W diffusion in the Rh bulk was studied in GGA-PBEsol (remark: the same calculation in r2SCAN missed its lab check), where its activation energy of diffusion, Ea, with any defect formation energy included equals 4.44 eV. C diffusion along the coincidence interface of Cu(111) with N-terminated wurtzite AlN(000-1) (matched at 13:9 surface cells, rotated by 13.9°, AlN strained by -2.2% and -2.2%) was studied in RPBE (remark: the same calculation in r2SCAN missed its lab check; an idealized interface; the cell's two interfaces act on each other across the thin layer), where its total activation energy for diffusion along [-101] equals 0.61 eV, its total activation energy for diffusion along [1-21] equals 0.61 eV, its activation energy in the easiest direction minus the bulk value equals -0.45 eV and its Ea,gb(min) − Ea,bulk + ΔE_seg equals -1.01 eV. Within GGA-PBEsol, Mg diffusion along the Σ5 (210)[001] symmetric tilt grain boundary in fcc Cu (remark: the same calculation in r2SCAN missed its lab check) is found to have a total activation energy for diffusion along [001] of 1.39 eV and a total activation energy for diffusion along [1-20] of 1.39 eV. rhenium diffusing along a symmetric Σ3 (111)[1-10] tilt grain boundary in BCC molybdenum was studied in RPBE (remark: the same calculation in r2SCAN missed its lab check), where its total activation energy for diffusion along [1-10] equals 2.23 eV, its total activation energy for diffusion along [11-2] equals 2.33 eV, its activation energy in the easiest direction minus the bulk value equals -1.82 eV and its Ea,gb(min) − Ea,bulk + ΔE_seg equals -2.28 eV. Within RPBE, Ag diffusion along the coincidence interface of Cu(111) with bcc Ta(110) (matched at 14:10 surface cells, rotated by 10.2°, Ta strained by 3.1% and -2.7%) (remark: the same calculation in r2SCAN missed its lab check; an idealized interface) is found to have a total activation energy for diffusion along [-101] of 1.36 eV, a total activation energy for diffusion along [1-21] of 1.36 eV, an activation energy in the easiest direction minus the bulk value of -0.20 eV and an Ea,gb(min) − Ea,bulk + ΔE_seg of -0.40 eV. volume diffusion of Si in BCC W was studied in r2SCAN meta-GGA (remark: this method missed its lab check), where its activation energy of diffusion, Ea, with any defect formation energy included equals 5.25 eV. Within GGA-PBEsol, Zn diffusing along the (10-12)[1-210] STGB of hcp Ru (remark: the same calculation in r2SCAN missed its lab check) is found to have a total activation energy for diffusion along [1-210] of 3.71 eV and a total activation energy for diffusion along [10-1-1] of 4.09 eV. indium diffusion along the CSL heterointerface of Rh(111) and O-terminated low-quartz SiO2(0001) (matched at 13:4 surface cells, rotated by 13.9°, SiO2 strained by -1.5% and -1.5%) was studied in RPBE (remark: the same calculation in r2SCAN missed its lab check; an idealized interface; metastable, as the host can rebuild around the defect; may depend on the cell's width), where its total activation energy for diffusion along [-101] equals 2.54 eV, its total activation energy for diffusion along [1-21] equals 2.54 eV, its activation energy in the easiest direction minus the bulk value equals -0.63 eV and its Ea,gb(min) − Ea,bulk + ΔE_seg equals -2.08 eV. Ti diffusion along the Σ5 (210)[001] symmetric tilt grain boundary in fcc Al was studied in r2SCAN meta-GGA (remark: this method missed its lab check; may depend on the cell's width), where its total activation energy for diffusion along [001] equals 1.52 eV, its total activation energy for diffusion along [1-20] equals 1.70 eV, its activation energy in the easiest direction minus the bulk value equals -0.80 eV and its Ea,gb(min) − Ea,bulk + ΔE_seg equals -0.99 eV. Within GGA-PBEsol, Mg diffusion along the coincident-site Ru(0001)/TiN(111) heterointerface (Ti-terminated TiN) (matched at 16:13 surface cells, rotated by 13.9°, TiN strained by 0.3% and 0.3%) (remark: the same calculation in r2SCAN missed its lab check; an idealized interface) is found to have a total activation energy for diffusion along [2-1-10] of 4.06 eV, a total activation energy for diffusion along [01-10] of 4.06 eV, an activation energy in the easiest direction minus the bulk value of -1.10 eV and an Ea,gb(min) − Ea,bulk + ΔE_seg of -1.41 eV. Within GGA-PBEsol, Al diffusion along the Ir(111)/Ti-terminated TiN(111) coincidence interface (matched at 16:13 surface cells, rotated by 13.9°, TiN strained by 0.8% and 0.8%) (remark: the same calculation in r2SCAN missed its lab check; an idealized interface; metastable, as the host can rebuild around the defect) is found to have a total activation energy for diffusion along [-101] of 4.14 eV, a total activation energy for diffusion along [1-21] of 4.14 eV, an activation energy in the easiest direction minus the bulk value of -0.31 eV and an Ea,gb(min) − Ea,bulk + ΔE_seg of -0.36 eV. Within r2SCAN meta-GGA, Pd transport along the coincidence interface of Cu(111) with TaN(0001) of WC type, N-terminated (matched at 4:3 surface cells, rotated by 30°, TaN strained by -0.6% and -0.6%) (remark: this method missed its lab check; an idealized interface) is found to have a total activation energy for diffusion along [-101] of 1.54 eV, a total activation energy for diffusion along [1-21] of 1.54 eV, an activation energy in the easiest direction minus the bulk value of -0.52 eV and an Ea,gb(min) − Ea,bulk + ΔE_seg of -0.55 eV. Within RPBE, Nb diffusion in fcc Ir (bulk) (remark: the same calculation in r2SCAN missed its lab check) is found to have an activation energy of diffusion, Ea, with any defect formation energy included of 4.10 eV. C diffusion along the Cu(111)/N-terminated TiN(111) coincidence interface (matched at 4:3 surface cells, rotated by 30°, TiN strained by -2.4% and -2.4%) was studied in GGA-PBEsol (remark: the same calculation in r2SCAN missed its lab check; an idealized interface), where its total activation energy for diffusion along [-101] equals 1.17 eV, its total activation energy for diffusion along [1-21] equals 1.17 eV, its activation energy in the easiest direction minus the bulk value equals -0.03 eV and its Ea,gb(min) − Ea,bulk + ΔE_seg equals -0.18 eV. Ir self-diffusion along the coincidence interface of Ir(111) with O-terminated α-quartz SiO2(0001) (matched at 13:4 surface cells, rotated by 13.9°, SiO2 strained by -0.4% and -0.4%) was studied in RPBE (remark: the same calculation in r2SCAN missed its lab check; an idealized interface; metastable, as the host can rebuild around the defect), where its total activation energy for diffusion along [-101] equals 2.14 eV, its total activation energy for diffusion along [1-21] equals 2.14 eV and its activation energy in the easiest direction minus the bulk value equals -1.93 eV. C diffusion along the coincidence interface of Mo(110) with Si-terminated 3C-SiC(111) (matched at 6:5 surface cells, rotated by 19.5°, SiC strained by 2.3% and 0.2%) was studied in r2SCAN meta-GGA (remark: this method missed its lab check; an idealized interface), where its total activation energy for diffusion along [-111] equals 1.21 eV, its total activation energy for diffusion along [1-12] equals 1.71 eV, its activation energy in the easiest direction minus the bulk value equals -0.11 eV and its Ea,gb(min) − Ea,bulk + ΔE_seg equals -1.66 eV. Cl diffusion along the coincidence interface of W(001) with TiN(001) (matched at 8:9 surface cells, rotated by 45°, TiN strained by -0.2% and -0.2%) was studied in RPBE (remark: the same calculation in r2SCAN missed its lab check; an idealized interface), where its total activation energy for diffusion along [010] equals 2.77 eV.